AM05 gives LiScAuIn [F-43m] a formation energy per atom of -0.6 eV atom⁻¹.

r²SCAN gives Fr6Te2SeS [P3] a formation energy per atom of -1.1 eV atom⁻¹.

GGA-PBEsol predicts that Mg2TiAl [P4/mmm] has a formation energy per atom of -0.1 eV atom⁻¹.

vdW-DF3-opt2 gives CaAgZn2Al [Imm2] (remark: doubtful: it includes the strain energy of another functional's geometry) a formation energy per atom of -0.3 eV atom⁻¹.

rVV10 gives Hf3SeS5 [R3] a formation energy per atom of -1.6 eV atom⁻¹.

PET-MAD-S 1.6 (machine-learned potential) gives MgSc3Ag2 [P4/mmm] a formation energy per atom of -0.2 eV atom⁻¹.

r²SCAN predicts that MnPtCl6 [R-3] has a formation energy per atom of -1.0 eV atom⁻¹.

PET-MAD-S 1.6+D3(BJ) (machine-learned potential) gives AsSeCl [P3m1] a formation energy per atom of -0.4 eV atom⁻¹.

r²SCAN predicts that FrBe2BO3F2 [R32] has a formation energy per atom of -3.0 eV atom⁻¹.

vdW-DF3-opt2 predicts that In2PbBr6 [R3] has a formation energy per atom of -1.1 eV atom⁻¹.

LDA gives Ba2SbZnN [P4/mmm] a formation energy per atom of -0.5 eV atom⁻¹.

r²SCAN gives Hf2WIn [P4/mmm] a formation energy per atom of -0.2 eV atom⁻¹.